Computed values

r2SCAN+U run on Cu3Os4O12 in No. 204 finished: crystallographic density D_x = 9.38 g/cm^3, ΔE vs. competing phases = 20 meV per atom, total density of states (TDOS) at E_F = 0.44 per eV per atom
r²SCAN run on Co3Ga in P4/mmm, (001) surface finished: γ_surf = 1.90 J/m²
r²SCAN run on Sc2VON2 in P-3m1 finished: cell volume per atom = 10.6 Å³/atom
r2SCAN+rVV10 run on LaBiSnS5 in No. 139 finished: enthalpy of formation = -0.83 eV/atom
HSE run on MoF6·H2O in No. 5 finished: calculated E_g^dir = 4.64 eV
GGA-PBEsol run on PdVSe4 in No. 164 finished: cell volume per atom = 19.8 Å³/atom
r²SCAN run on CsAgF6 in P42/mcm finished: total magnetic moment per atom = 0.00 μB per atom
r2SCAN+rVV10 run on GeSb2Se6 in No. 1 finished: calculated E_g^dir = 1.24 eV
r2SCAN+U+rVV10 run on Cr2OCl4 in No. 12 finished: crystallographic density D_x = 3.21 g/cm^3
r²SCAN run on LiHoCdP2 in No. 129 finished: cell volume per atom = 20.3 Å³/atom
r2SCAN+rVV10 run on GdIBr in No. 186, (0001) face finished: γ_surf = 0.12 J/m²
r2SCAN+U run on Cr12O17 in C2 finished: calculated E_g = 1.00 eV
r²SCAN run on CuZn2O3 in P-4m2 finished: crystallographic density D_x = 5.84 g/cm^3, ΔE vs. competing phases = 42 meV per atom, E_coh per atom = 3.87 eV/atom
HSE run on TmScS3 in No. 62 (remark: 4f levels left out) finished: calculated E_g = 2.69 eV
r2SCAN+rVV10 run on Y2O2Se in No. 139 finished: cell volume per atom = 17.4 Å³/atom
r²SCAN run on V2NiIn5 in No. 127 finished: crystallographic density D_x = 8.04 g/cm^3, ΔE vs. competing phases = 50 meV per atom, E_coh per atom = 3.34 eV/atom, total density of states (TDOS) at E_F = 0.25 per eV per atom
HSE run on Pb2ScOsO6 in R3 finished: calculated E_g = 2.43 eV
r2SCAN+U+rVV10 run on Co3O2(TeO3) in No. 2 finished: ΔE vs. competing phases = 53 meV per atom
r²SCAN run on ZnGa2O2 in No. 14 finished: enthalpy of formation = -1.30 eV/atom
r2SCAN+rVV10 run on MoNSeO7 in No. 1 finished: cell volume per atom = 14.7 Å³/atom
r2SCAN+rVV10 run on Li5AgHg3Sb4 in No. 215 finished: enthalpy of formation = -0.38 eV/atom
r2SCAN+U run on ZnNiZrO5 in Pbam finished: total magnetic moment per atom = 0.00 μB per atom
r²SCAN run on BaTiO in No. 63 finished: cell volume per atom = 26.1 Å³/atom
r2SCAN+rVV10 run on Ga2Te3 in No. 12, NSP calculation finished: crystallographic density D_x = 5.41 g/cm^3, E_coh per atom = 3.05 eV/atom, total density of states (TDOS) at E_F = 0.138 per eV per atom; vs measured: Ga2Te3 (F-43m): cohesive energy 3.04 eV per atom (heats of formation); Ga2Te3 (α, F-43m): density 5.57 g/cm³ (300 K)